Computed values

Y<sub>2</sub>BiInO<sub>7</sub> in No. 2 by r2SCAN meta-GGA → formation energy per atom -2.52 eV atom⁻¹
CuAlO(OH)<sub>2</sub> in No. 4 by r2SCAN+D4 → formation energy per atom -1.67 eV atom⁻¹
Sr<sub>3</sub>La<sub>4</sub>Ge<sub>13</sub> in No. 63 by DFT (PBEsol) → formation energy per atom -0.65 eV atom⁻¹
RhPd<sub>4</sub>ZnI in No. 123 by r2SCAN meta-GGA → formation energy per atom -0.12 eV atom⁻¹
LaSc(BO3)2 in R-3 by HSE06 hybrid DFT → formation energy per atom -3.19 eV atom⁻¹
YOBr in P4/nmm by PBE0 → formation energy per atom -3.13 eV atom⁻¹
ScIn in No. 221 by r2SCAN meta-GGA → formation energy per atom -0.51 eV atom⁻¹
KAl11O16F2 in R-3m by r2SCAN meta-GGA → formation energy per atom -3.29 eV atom⁻¹